compound, case, method, remark, binding energy (positive if bound) relative to interstitial H 6.0 Å into the amorphous InGaZnO4 (Fermi level at the CBM of amorphous InGaZnO4) [eV]
C_O-H complex near the a-SiO₂/a-InGaZnO₄ interface, distance from interface 1 into the amorphous InGaZnO₄: 4.0 Å, DFT-HSE06, one site in one model; includes a wider rearrangement of the stack; an unsure charge correction; the passivant doesn't stay bonded at the defect; its depth differs with its charge; not checked against measurements, 0.21